First-principles data

DFT-r2SCAN run on Nb2Hf2GeSi (P4mm, No. 99), constrained to the Nb2Ti2GeSi lattice (remark: without LO-TO splitting) finished: maximum zone-center phonon frequency (no LO-TO splitting) = 427 cm⁻¹
SevenNet-l3i5 (machine-learned potential) run on SrCaNiGa (R3m) (remark: without LO-TO splitting) finished: maximum zone-center phonon frequency (no LO-TO splitting) = 221 cm⁻¹
DFT-HSE06 run on HfAu2 (P6/mmm, No. 191), constrained to the HfCu2 lattice (remark: without LO-TO splitting) finished: maximum zone-center phonon frequency (no LO-TO splitting) = 266 cm⁻¹
DFT-PBEsol run on Be3HgS3Se (P3m1, No. 156) (remark: without LO-TO splitting) finished: maximum zone-center phonon frequency (no LO-TO splitting) = 633 cm⁻¹